Calculated properties

At the HSE06 level, near-interfacial V_O in an amorphous Al<sub>2</sub>O<sub>3</sub>/InGa<sub>3</sub>Zn<sub>2</sub>O<sub>8</sub> bilayer, both layers amorphous (site with 3 Ga and 1 Zn neighbors in amorphous InGa<sub>3</sub>Zn<sub>2</sub>O<sub>8</sub>, 2.8 Å away from interface 2) (remark: one site in one model; one charge is only metastable; a lower structure may be missing; this method missed its lab check) shows an ε(+2/+1) − E<sub>VBM</sub>, a-InGa<sub>3</sub>Zn<sub>2</sub>O<sub>8</sub> of 4.08 eV, an energy from the +2/+1 transition level up to the amorphous InGa<sub>3</sub>Zn<sub>2</sub>O<sub>8</sub> CBM of -1.22 eV, an ε(+2/+1) − E<sub>VBM</sub>, a-Al<sub>2</sub>O<sub>3</sub> of 3.69 eV and an energy from the +2/+1 transition level up to the amorphous Al<sub>2</sub>O<sub>3</sub> CBM of 1.75 eV.
At the rev-vdW-DF2 level, iPrOH adsorbed on TiN(111), with a full layer of O in the places of the next N, and H on one O in three (intact molecule, surface coverage 1.08 nm^-2) (remark: not checked against measurements; an idealized termination) shows an E<sub>ads</sub> (negative for stable adsorption) of -0.77 eV.